DFT results

Task: estimate the DD-r2SCANH with spin-orbit coupling result for monoclinic LuOF.
Answer: excess of the least direct gap over the band gap by DD-r2SCANH 0.09 eV

Task: estimate the DD-r2SCANH with spin-orbit coupling result for TaVO5 (space group Pnma).
Answer: excess of the least direct gap over the band gap by DD-r2SCANH 0.02 eV

Task: estimate the DD-r2SCANH result for SmInS3 (space group Pmc21) (remark: 4f levels left out).
Answer: excess of the least direct gap over the band gap by DD-r2SCANH 0.12 eV

Task: estimate the DD-r2SCANH with spin-orbit coupling result for YInS3 (space group P21/m).
Answer: excess of the least direct gap over the band gap by DD-r2SCANH 0.02 eV

Q: What does DD-r2SCANH with spin-orbit coupling give for pyrochlore La2Hf2O7?
A: The excess of the least direct gap over the band gap by DD-r2SCANH is 0.00 eV.

Q: What does DD-r2SCANH with spin-orbit coupling give for Sn3WO6 (space group P1)?
A: The excess of the least direct gap over the band gap by DD-r2SCANH is 0.02 eV.

Task: estimate the DD-r2SCANH with spin-orbit coupling result for tetragonal perovskite SrHfO3.
Answer: excess of the least direct gap over the band gap by DD-r2SCANH 0.00 eV

Task: estimate the DD-r2SCANH with spin-orbit coupling result for Cu2ZnIn2S5 (space group C2221).
Answer: excess of the least direct gap over the band gap by DD-r2SCANH 0.00 eV

Task: estimate the DD-r2SCANH with spin-orbit coupling result for Ba2Bi2O5 (space group P21/c).
Answer: excess of the least direct gap over the band gap by DD-r2SCANH 0.12 eV

Task: estimate the DD-r2SCANH with spin-orbit coupling result for ordered Mg0.2Zn0.8Te (space group I-4).
Answer: excess of the least direct gap over the band gap by DD-r2SCANH 0.00 eV

Q: What does DD-r2SCANH with spin-orbit coupling give for Sr2ZnS3 (space group Pnma)?
A: The excess of the least direct gap over the band gap by DD-r2SCANH is 0.00 eV.

Q: What does DD-r2SCANH with spin-orbit coupling give for Sr7Sn(BO3)6 (space group R-3)?
A: The excess of the least direct gap over the band gap by DD-r2SCANH is 0.07 eV.

Q: What does DD-r2SCANH with spin-orbit coupling give for CuAu-I ordered In0.5Ga0.5As?
A: The excess of the least direct gap over the band gap by DD-r2SCANH is 0.00 eV.

Q: What does DD-r2SCANH with spin-orbit coupling give for Ba4Sr2Lu3Bi3O18 (space group Cm)?
A: The excess of the least direct gap over the band gap by DD-r2SCANH is 0.07 eV.

Task: estimate the DD-r2SCANH with spin-orbit coupling result for Rb2Sc4O7 (space group P-31m).
Answer: excess of the least direct gap over the band gap by DD-r2SCANH 0.17 eV

Task: estimate the DD-r2SCANH with spin-orbit coupling result for ordered CdTe0.75Se0.25 (space group Pmm2).
Answer: excess of the least direct gap over the band gap by DD-r2SCANH 0.00 eV